First-principles data

compound; system; functional; remark; result
dissociation of adsorbed CH3OH into adsorbed CH2OH and H on Mo(321) with 2.4 preadsorbed Cp ligands per nm²; 1.67 nm² cell; rev-vdW-DF2; "this method missed its lab check on clean surfaces' barriers; the layer has a lower arrangement that the search missed"; "activation energy (Ea) relative to the adsorbed reactant state 0.76 eV; reverse activation energy relative to the separately adsorbed products 1.10 eV"
CH3CH2CH2C* → CH3CH2CHC* + H* on Rh(100); -; rev-vdW-DF2; this method missed its lab check; activation energy (Ea) relative to the adsorbed reactant state 0.59 eV
reaction SiH3CH3* → SiH2CH3* + H* on Si-terminated PtSi(011) (axes b < a < c) precovered with 3.8 CH3 per nm²; 1.58 nm² cell; RPBE//rev-vdW-DF2; the reactant is unbound in this method, so this means little; activation energy (Ea) relative to the adsorbed reactant state 0.77 eV
the reaction Al(CH2CHCH2)I2* → Al(CH2CHCH2)I* + I* on Al-terminated Ni2Al3(10-11); -; rev-vdW-DF2; this method missed its lab check; "activation energy (Ea) relative to the adsorbed reactant state 0.41 eV; TS energy vs. gas-phase reactant -2.90 eV"
dissociation of adsorbed CH3CH2OH into adsorbed CH2CH2OH and H on Ir(111) at an EtCp precoverage of 1.9 nm⁻²; 1.61 nm² cell; r2SCAN+rVV10//rev-vdW-DF2; the same calculation in rev-vdW-DF2 missed its lab check on clean surfaces' barriers; "activation energy (Ea) relative to the adsorbed reactant state 0.71 eV; reverse activation energy relative to the separately adsorbed products 0.87 eV"
reaction Ni(tmeda)(C2H5)Cl* → Ni(tmeda)Cl* + C2H5* on Ni(111); tmeda: tetramethylethylenediamine; rev-vdW-DF2; "this method missed its lab check; the barrier may be too low, as DFT didn't follow the whole path"; activation energy (Ea) relative to the adsorbed reactant state 0.17 eV
reaction NiI* → Ni* + I* on Ni/Si-terminated NiSi(010) (axes b < a < c); -; r2SCAN+rVV10//rev-vdW-DF2; the same calculation in rev-vdW-DF2 missed its lab check; activation energy (Ea) relative to the adsorbed reactant state 0.27 eV
reaction MoH2Cp2* → MoHCp2* + H* on Mo/Si-terminated tetragonal MoSi2(110); -; RPBE//rev-vdW-DF2; -; "activation energy (Ea) relative to the adsorbed reactant state 0.33 eV; TS energy vs. gas-phase reactant -0.46 eV"
the reaction vtms* → Si(CH3)3* + CH2CH* on Al/Cu-terminated θ-CuAl2(101); vtms: vinyltrimethylsilane, SiC5H12; rev-vdW-DF2; "this method missed its lab check; the surface itself rearranges"; "activation energy (Ea) relative to the adsorbed reactant state 1.19 eV; TS energy vs. gas-phase reactant 0.30 eV"
reaction Hf(MeCp)* → Hf* + (MeCp)* on Hf/N-terminated HfN(100); -; rev-vdW-DF2; "this method missed its lab check; DFT didn't follow the whole path"; activation energy (Ea) relative to the adsorbed reactant state 1.26 eV
H abstraction from adsorbed AlH2Cp, giving adsorbed AlHCp and adsorbed H, on Al/Rh-terminated RhAl(110); -; rev-vdW-DF2; "this method missed its lab check; an adsorbate's ring lies on the surface, and has nearly left its metal"; activation energy (Ea) relative to the adsorbed reactant state 0.05 eV
HCOOH* → HCOO* + H* on Ru(10-15) at a DMBD precoverage of 1.2 nm⁻²; 1.69 nm² cell, dmbd: 2,3-dimethylbutadiene; RPBE//rev-vdW-DF2; an adsorbed state may be short-lived; activation energy (Ea) relative to the adsorbed reactant state 0.30 eV
reaction Al(CH3)2Cl* → Al(CH3)Cl* + CH3* on Al-terminated RuAl(100) precovered with 3.1 (Cp) per nm²; 1.61 nm² cell; rev-vdW-DF2; "this method missed its lab check on clean surfaces' barriers; the saddle has no imaginary mode on a rigid slab"; activation energy (Ea) relative to the adsorbed reactant state 1.24 eV
the reaction CoCp(CO)2* → Co(cyclo[CCHCHCHCH])(CO)2* + H* on Co/Si-terminated CoSi(100) precovered with 15.4 H per nm²; 1.56 nm² cell; RPBE//rev-vdW-DF2; "the barrier may be too high, as the path starts above the reactants' lowest state; the reactant is unbound in this method, so this means little"; activation energy (Ea) relative to the adsorbed reactant state 0.86 eV
chlorine loss from adsorbed SiCl4 (SiCl4* → SiCl3* + Cl*) on the Si-terminated C54-TiSi2(111) slab carrying 3.7 preadsorbed N(CH3)2/nm²; 1.36 nm² cell; optB88-vdW//rev-vdW-DF2; "the same calculation in rev-vdW-DF2 missed its lab check on clean surfaces' barriers; the barrier may be too high, as the path starts above the reactants' lowest state"; "activation energy (Ea) relative to the adsorbed reactant state 1.14 eV; TS energy vs. gas-phase reactant 0.64 eV; transition-state destabilization relative to the clean surface, both energies referenced to the gas (positive = less stable) 0.47 eV"
the reaction Al(acac)Cl* → Al(acac)* + Cl* on Al/Cu-terminated η2-CuAl(001) (axes b < c < a); acac: acetylacetonate; optB88-vdW//rev-vdW-DF2; the same calculation in rev-vdW-DF2 missed its lab check; activation energy (Ea) relative to the adsorbed reactant state 0.62 eV